First-principles data

With r2SCAN meta-GGA, we obtain for an In atom (bonded to 5 O; 3.20 Å from the defect) at an O vacancy (charge +2; the missing O was bonded to 2 In and 1 Zn; nearest metals Zn at 1.9 Å, In at 1.9 Å, In at 2.3 Å, In at 3.1 Å and In at 3.2 Å) in amorphous 4:1:1 indium-gallium-zinc oxide (remark: not checked against measurements; a learned potential made the glass; without the cell's charged background, about 0.2 eV higher per unit of positive charge; with the core hole its sign may differ) an initial-state contribution to the In 1s binding energy shift from the average over In atoms in the defect-free film of 0.49 eV and a change in the atom's initial-state In 1s binding energy on introducing the defect of -0.01 eV.
Calculations on an In atom (with a share of the trapped electrons; neighbours O at 2.10, 2.13 and 2.21 Å; nearest metal Zn at 3.01 Å; 2.43 Å from the defect) at interstitial H (charge -1; as a hydroxyl; nearest metals In at 2.4 Å, In at 2.7 Å, In at 2.8 Å, In at 2.8 Å and Zn at 3.2 Å) in In-Zn-O in the amorphous phase (In:Zn at. ratio 5:1) with r2SCAN meta-GGA (remark: not checked against measurements; a learned potential made the glass; it may ionize in a larger cell; metals trap two of the electrons, and in HSE06 such forms are almost never as stable as charge +1; includes a lasting rearrangement of the glass; without the cell's charged background, about 0.2 eV higher per unit of positive charge; with the core hole its sign may differ) yield an initial-state contribution to the In 1s binding energy shift from the average over In atoms in the defect-free film of 0.47 eV and a change in the atom's initial-state In 1s binding energy on introducing the defect of -0.27 eV.
Calculations on an In atom (neighbours O at 2.01, 2.02, 2.11, 2.12 and 2.45 Å; nearest metal Ga at 3.04 Å) in In-Ga-O in the amorphous phase (In:Ga at. ratio 1:1) (undefected host, quenched structure no. 7) with r2SCAN meta-GGA (remark: not checked against measurements; a learned potential made the glass) yield an initial-state contribution to the In 1s binding energy shift from the average over In atoms in the defect-free film of 0.05 eV.
Calculations on an In atom (bonded to 5 O; 3.94 Å from the defect) at an O vacancy (charge 0; the missing O was bonded to 4 In; nearest metals In at 1.8 Å, In at 2.0 Å, In at 2.4 Å, In at 2.7 Å and In at 3.9 Å) in amorphous In-Ga-Zn oxide (In:Ga:Zn = 10:1:1) with r2SCAN meta-GGA (remark: not checked against measurements; a learned potential made the glass; with the core hole its sign may differ) yield an initial-state contribution to the In 1s binding energy shift from the average over In atoms in the defect-free film of 0.36 eV and a change in the atom's initial-state In 1s binding energy on introducing the defect of 0.17 eV.
With r2SCAN meta-GGA, we obtain for an In atom (bonded to 6 O; 3.83 Å from the defect) at interstitial H (charge -1; as a hydroxyl; nearest metals In at 2.4 Å, In at 2.5 Å, Zn at 2.6 Å, In at 2.7 Å and In at 2.8 Å) in amorphous In-Zn oxide (In:Zn = 2:1) (remark: not checked against measurements; a learned potential made the glass; it may ionize in a larger cell; metals trap two of the electrons, and in HSE06 such forms are almost never as stable as charge +1; includes a lasting rearrangement of the glass; without the cell's charged background, about 0.2 eV higher per unit of positive charge; with the core hole its sign may differ) an initial-state contribution to the In 1s binding energy shift from the average over In atoms in the defect-free film of -0.23 eV and a change in the atom's initial-state In 1s binding energy on introducing the defect of 0.04 eV.
Calculations on an In atom (bonded to 6 O; 3.62 Å from the defect) at interstitial H (charge -1; as H on metal; nearest metals Ga at 1.6 Å, In at 2.0 Å, In at 3.3 Å, Ga at 3.4 Å and Ga at 3.5 Å) in In-Ga-O in the amorphous phase (In:Ga at. ratio 1:5) with r2SCAN meta-GGA (remark: not checked against measurements; a learned potential made the glass; usually not the lowest form at this charge; without the cell's charged background, about 0.2 eV higher per unit of positive charge; with the core hole its sign may differ) yield an initial-state contribution to the In 1s binding energy shift from the average over In atoms in the defect-free film of -0.73 eV and a change in the atom's initial-state In 1s binding energy on introducing the defect of 0.00 eV.
Calculations on an In atom (bonded to 5 O; 3.67 Å from the defect) at an O vacancy holding two H (charge 0; as two H on metals; the missing O was bonded to 3 In and 1 Zn; nearest metals In at 1.7 Å, Zn at 2.3 Å, In at 2.4 Å, In at 2.7 Å and In at 3.6 Å) in In-Zn-O in the amorphous phase (In:Zn at. ratio 1:3) with r2SCAN meta-GGA (remark: not checked against measurements; a learned potential made the glass; with the core hole its sign may differ) yield an initial-state contribution to the In 1s binding energy shift from the average over In atoms in the defect-free film of -0.06 eV and a change in the atom's initial-state In 1s binding energy on introducing the defect of 0.08 eV.
Calculations on an In atom (neighbours O at 2.16, 2.22, 2.29, 2.30 and 2.36 Å; H at 1.80 Å; nearest metal In at 3.29 Å; 1.8 Å from the defect) at interstitial H (charge -1; as H on metal; nearest metals In at 1.8 Å, In at 2.2 Å, In at 2.8 Å, Ga at 3.6 Å and In at 3.6 Å) in amorphous 3:1:1 indium-gallium-zinc oxide with r2SCAN meta-GGA (remark: not checked against measurements; a learned potential made the glass; the structure isn't a minimum in HSE06; usually not the lowest form at this charge; includes a lasting rearrangement of the glass; without the cell's charged background, about 0.2 eV higher per unit of positive charge; with the core hole its sign may differ) yield an initial-state contribution to the In 1s binding energy shift from the average over In atoms in the defect-free film of 0.22 eV and a change in the atom's initial-state In 1s binding energy on introducing the defect of 0.26 eV.
Calculations on an In atom (with a share of the trapped electrons; neighbours O at 2.13, 2.15, 2.23 and 2.28 Å; nearest metal Zn at 2.61 Å; 4.44 Å from the defect) at interstitial H (charge -1; as a hydroxyl; nearest metals Zn at 2.3 Å, In at 2.5 Å, Zn at 2.5 Å, Zn at 2.7 Å and In at 3.0 Å) in In-Zn-O in the amorphous phase (In:Zn at. ratio 1:1) with r2SCAN meta-GGA (remark: not checked against measurements; a learned potential made the glass; it may ionize in a larger cell; metals trap two of the electrons, and in HSE06 such forms are almost never as stable as charge +1; includes a lasting rearrangement of the glass; without the cell's charged background, about 0.2 eV higher per unit of positive charge; with the core hole its sign may differ) yield an initial-state contribution to the In 1s binding energy shift from the average over In atoms in the defect-free film of 0.03 eV and a change in the atom's initial-state In 1s binding energy on introducing the defect of 0.31 eV.
Calculations on an In atom (bonded to 5 O; 2.49 Å from the defect) at interstitial H (charge +1; as a hydroxyl; nearest metals In at 2.5 Å, In at 2.5 Å, In at 2.8 Å, In at 3.0 Å and In at 3.1 Å) in In-Ga-O in the amorphous phase (In:Ga at. ratio 2:1) with r2SCAN meta-GGA (remark: not checked against measurements; a learned potential made the glass; without the cell's charged background, about 0.2 eV higher per unit of positive charge; with the core hole its sign may differ) yield an initial-state contribution to the In 1s binding energy shift from the average over In atoms in the defect-free film of -0.08 eV and a change in the atom's initial-state In 1s binding energy on introducing the defect of 0.31 eV.
Calculations on an In atom (bonded to 6 O; 3.56 Å from the defect) at an O vacancy (charge +2; the missing O was bonded to 1 Ga and 2 Zn; nearest metals Ga at 2.2 Å, Zn at 2.4 Å, Zn at 2.6 Å, Ga at 3.2 Å and Ga at 3.5 Å) in amorphous 1:4:1 indium-gallium-zinc oxide with r2SCAN meta-GGA (remark: not checked against measurements; a learned potential made the glass; includes a lasting rearrangement of the glass; without the cell's charged background, about 0.2 eV higher per unit of positive charge; with the core hole its sign may differ) yield an initial-state contribution to the In 1s binding energy shift from the average over In atoms in the defect-free film of -0.23 eV and a change in the atom's initial-state In 1s binding energy on introducing the defect of 0.32 eV.
Calculations on an In atom (bonded to 3 O and 1 H; to 4 O without the defect; 1.88 Å from the defect) at an O vacancy holding one H (charge +1; as H on metal; the missing O was bonded to 2 In and 2 Zn; nearest metals Zn at 2.0 Å, In at 2.1 Å, In at 2.4 Å, Zn at 2.5 Å and Zn at 3.5 Å) in amorphous 2:1:3 indium-gallium-zinc oxide with r2SCAN meta-GGA (remark: not checked against measurements; a learned potential made the glass; without the cell's charged background, about 0.2 eV higher per unit of positive charge; with the core hole its sign may differ) yield an initial-state contribution to the In 1s binding energy shift from the average over In atoms in the defect-free film of 0.81 eV and a change in the atom's initial-state In 1s binding energy on introducing the defect of 0.53 eV.
Calculations on an In atom (bonded to 5 O; 3.94 Å from the defect) at an O vacancy holding one H (charge -1; as H on metal; the missing O was bonded to 4 In; nearest metals In at 1.8 Å, In at 1.9 Å, In at 2.1 Å, In at 2.8 Å and Ga at 3.7 Å) in amorphous 5:1:3 indium-gallium-zinc oxide with r2SCAN meta-GGA (remark: not checked against measurements; a learned potential made the glass; it may ionize in a larger cell; metals trap two of the electrons, and in HSE06 such forms are almost never as stable as charge +1; without the cell's charged background, about 0.2 eV higher per unit of positive charge; with the core hole its sign may differ) yield an initial-state contribution to the In 1s binding energy shift from the average over In atoms in the defect-free film of 0.17 eV and a change in the atom's initial-state In 1s binding energy on introducing the defect of 0.14 eV.
Calculations on an In atom (neighbours O at 2.06, 2.15, 2.20 and 2.25 Å; H at 1.77 Å; nearest metal Zn at 3.03 Å; 1.77 Å from the defect) at an O vacancy with one H 2.6 Å away (charge -1; as H on metal; the missing O was bonded to 2 In and 2 Zn; the metals nearest to the vacant site are Zn at 1.6 Å, In at 1.9 Å, In at 2.1 Å, Zn at 2.5 Å and Zn at 3.5 Å) in amorphous 2:1:1 indium-gallium-zinc oxide with r2SCAN meta-GGA (remark: not checked against measurements; a learned potential made the glass; metals trap two of the electrons, and in HSE06 such forms are almost never as stable as charge +1; without the cell's charged background, about 0.2 eV higher per unit of positive charge; with the core hole its sign may differ) yield an initial-state contribution to the In 1s binding energy shift from the average over In atoms in the defect-free film of 0.18 eV and a change in the atom's initial-state In 1s binding energy on introducing the defect of -0.25 eV.
With r2SCAN meta-GGA, we obtain for an In atom (bonded to 5 O; 3.72 Å from the defect) at an O vacancy holding two H (charge 0; as two H on metals; the missing O was bonded to 2 In, 1 Ga and 1 Zn; nearest metals In at 2.0 Å, Ga at 2.3 Å, Zn at 2.6 Å, In at 2.6 Å and Zn at 3.5 Å) in low-density a-InGaZnO4 (ρ = 4.75 g/cm³) (remark: not checked against measurements; a learned potential made the glass; includes a lasting rearrangement of the glass; with the core hole its sign may differ) an initial-state contribution to the In 1s binding energy shift from the average over In atoms in the defect-free film of -0.10 eV and a change in the atom's initial-state In 1s binding energy on introducing the defect of 0.11 eV.
Calculations on an In atom (bonded to 6 O; 3.81 Å from the defect) at an O vacancy holding one H (charge -1; as H on metal; the missing O was bonded to 1 In and 2 Zn; nearest metals Zn at 1.8 Å, Zn at 2.0 Å, In at 2.1 Å, In at 3.3 Å and Ga at 3.4 Å) in amorphous 3:1:2 indium-gallium-zinc oxide with r2SCAN meta-GGA (remark: not checked against measurements; a learned potential made the glass; it may ionize in a larger cell; metals trap two of the electrons, and in HSE06 such forms are almost never as stable as charge +1; without the cell's charged background, about 0.2 eV higher per unit of positive charge; with the core hole its sign may differ) yield an initial-state contribution to the In 1s binding energy shift from the average over In atoms in the defect-free film of -0.28 eV and a change in the atom's initial-state In 1s binding energy on introducing the defect of 0.01 eV.
With r2SCAN meta-GGA, we obtain for an In atom (neighbours O at 2.04, 2.04, 2.06 and 2.06 Å; nearest metal Ga at 3.16 Å; 2.24 Å from the defect) at an O vacancy (charge +2; the missing O was bonded to 2 In and 2 Zn; nearest metals Zn at 2.2 Å, In at 2.2 Å, Zn at 2.6 Å, In at 2.6 Å and Ga at 3.3 Å) in amorphous 5:1:6 indium-gallium-zinc oxide (remark: not checked against measurements; a learned potential made the glass; without the cell's charged background, about 0.2 eV higher per unit of positive charge; with the core hole its sign may differ) an initial-state contribution to the In 1s binding energy shift from the average over In atoms in the defect-free film of 0.62 eV and a change in the atom's initial-state In 1s binding energy on introducing the defect of 0.41 eV.
Calculations on an In atom (bonded to 4 O and 1 H; to 5 O without the defect; 2.20 Å from the defect) at an O vacancy holding one H (charge -1; as H on metal; the missing O was bonded to 3 In and 1 Ga; nearest metals Ga at 2.0 Å, In at 2.3 Å, In at 2.3 Å, In at 2.4 Å and Ga at 2.8 Å) in amorphous In-Ga-Zn oxide (In:Ga:Zn = 2:3:1) with r2SCAN meta-GGA (remark: not checked against measurements; a learned potential made the glass; it may ionize in a larger cell; metals trap two of the electrons, and in HSE06 such forms are almost never as stable as charge +1; includes a lasting rearrangement of the glass; without the cell's charged background, about 0.2 eV higher per unit of positive charge; with the core hole its sign may differ) yield an initial-state contribution to the In 1s binding energy shift from the average over In atoms in the defect-free film of -0.06 eV and a change in the atom's initial-state In 1s binding energy on introducing the defect of 0.24 eV.
With r2SCAN meta-GGA, we obtain for an In atom (neighbours O at 2.02, 2.07, 2.10, 2.20 and 2.30 Å; nearest metal Ga at 3.01 Å; 2.72 Å from the defect) at an O vacancy (charge +2; the missing O was bonded to 3 In and 1 Ga; nearest metals Ga at 2.3 Å, In at 2.3 Å, In at 2.4 Å, In at 2.7 Å and Ga at 2.9 Å) in In-Ga-O in the amorphous phase (In:Ga at. ratio 1:2) (remark: not checked against measurements; a learned potential made the glass; without the cell's charged background, about 0.2 eV higher per unit of positive charge; with the core hole its sign may differ) an initial-state contribution to the In 1s binding energy shift from the average over In atoms in the defect-free film of 0.09 eV and a change in the atom's initial-state In 1s binding energy on introducing the defect of 0.20 eV.
Calculations on an In atom (bonded to 6 O; 3.71 Å from the defect) at an O vacancy holding two H (charge +2; as one H on metal and a hydroxyl; the missing O was bonded to 2 In and 2 Ga; nearest metals Ga at 1.8 Å, In at 2.4 Å, Ga at 2.4 Å, In at 2.4 Å and Ga at 3.4 Å) in amorphous In-Ga oxide (In:Ga = 3:1) with r2SCAN meta-GGA (remark: not checked against measurements; a learned potential made the glass; without the cell's charged background, about 0.2 eV higher per unit of positive charge; with the core hole its sign may differ) yield an initial-state contribution to the In 1s binding energy shift from the average over In atoms in the defect-free film of 0.23 eV and a change in the atom's initial-state In 1s binding energy on introducing the defect of 0.17 eV.
Calculations on an In atom (with a share of the trapped electrons; neighbours O at 2.12, 2.15, 2.21 and 2.23 Å; nearest metal In at 2.74 Å; 3.24 Å from the defect) at interstitial H (charge -1; as a hydroxyl; nearest metals Ga at 2.3 Å, Zn at 2.5 Å, Zn at 3.0 Å, In at 3.2 Å and Zn at 3.4 Å) in amorphous In-Ga-Zn oxide (In:Ga:Zn = 1:3:2) with r2SCAN meta-GGA (remark: not checked against measurements; a learned potential made the glass; metals trap two of the electrons, and in HSE06 such forms are almost never as stable as charge +1; without the cell's charged background, about 0.2 eV higher per unit of positive charge; with the core hole its sign may differ) yield an initial-state contribution to the In 1s binding energy shift from the average over In atoms in the defect-free film of -0.06 eV and a change in the atom's initial-state In 1s binding energy on introducing the defect of -0.21 eV.
Calculations on an In atom (bonded to 6 O; to 5 O without the defect; 3.82 Å from the defect) at an O vacancy holding one H (charge +1; as H on metal; the missing O was bonded to 1 In and 3 Zn; nearest metals In at 2.0 Å, Zn at 2.1 Å, Zn at 2.3 Å, Zn at 3.1 Å and Zn at 3.2 Å) in In-Zn-O in the amorphous phase (In:Zn at. ratio 1:5) with r2SCAN meta-GGA (remark: not checked against measurements; a learned potential made the glass; without the cell's charged background, about 0.2 eV higher per unit of positive charge; with the core hole its sign may differ) yield an initial-state contribution to the In 1s binding energy shift from the average over In atoms in the defect-free film of -0.12 eV and a change in the atom's initial-state In 1s binding energy on introducing the defect of -0.21 eV.
Calculations on an In atom (with a share of the trapped electrons; neighbours O at 2.13, 2.23, 2.25 and 2.27 Å; nearest metal Zn at 2.78 Å; 1.54 Å from the defect) at an O vacancy with one H 2.2 Å away (charge -1; as H on metal; the missing O was bonded to 2 In and 2 Ga; the metals nearest to the vacant site are In at 1.5 Å, Zn at 1.7 Å, In at 2.3 Å, Ga at 2.8 Å and Ga at 3.7 Å) in amorphous 4:2:3 indium-gallium-zinc oxide with r2SCAN meta-GGA (remark: not checked against measurements; a learned potential made the glass; metals trap two of the electrons, and in HSE06 such forms are almost never as stable as charge +1; without the cell's charged background, about 0.2 eV higher per unit of positive charge; with the core hole its sign may differ) yield an initial-state contribution to the In 1s binding energy shift from the average over In atoms in the defect-free film of 0.60 eV and a change in the atom's initial-state In 1s binding energy on introducing the defect of 0.59 eV.
With r2SCAN meta-GGA, we obtain for an In atom (bonded to 5 O; 2.29 Å from the defect) at an O vacancy (charge 0; the missing O was bonded to 2 In and 2 Zn; nearest metals Zn at 2.1 Å, Zn at 2.2 Å, In at 2.3 Å, In at 2.6 Å and Zn at 3.3 Å) in amorphous In-Zn oxide (In:Zn = 1:2) (remark: not checked against measurements; a learned potential made the glass; with the core hole its sign may differ) an initial-state contribution to the In 1s binding energy shift from the average over In atoms in the defect-free film of 0.11 eV and a change in the atom's initial-state In 1s binding energy on introducing the defect of 0.17 eV.